Calculated properties

Formula, Symmetry, System, Theory, Result
PtSi₂, "Pnnm, #58", dilute As dopant, DFT-r2SCAN, heat of solution of As -0.04 eV; heat of solution of As at saturation 0.26 eV; change of volume by one atom of As 2.5 Å³
WRu3, P63/mmc, dilute As solute, DFT-r2SCAN, heat of solution of As -0.26 eV; heat of solution of As at saturation 0.38 eV; change of volume by one atom of As 1.2 Å³
tetragonal WSi₂, -, dilute As dopant, DFT-r2SCAN, heat of solution of As 0.84 eV; heat of solution of As at saturation 0.96 eV; change of volume by one atom of As 2.9 Å³
MnCo₃Si₄, "R3, #146", dilute As dopant, DFT-r2SCAN, heat of solution of As 1.13 eV; heat of solution of As at saturation 1.57 eV; change of volume by one atom of As 3.6 Å³; excess of the heat at saturation over that from the element 0.43 eV
Co₇Ni₂, "P-31m, #162", dilute As dopant, DFT-r2SCAN, heat of solution of As 0.09 eV; heat of solution of As at saturation 0.71 eV; change of volume by one atom of As 2.6 Å³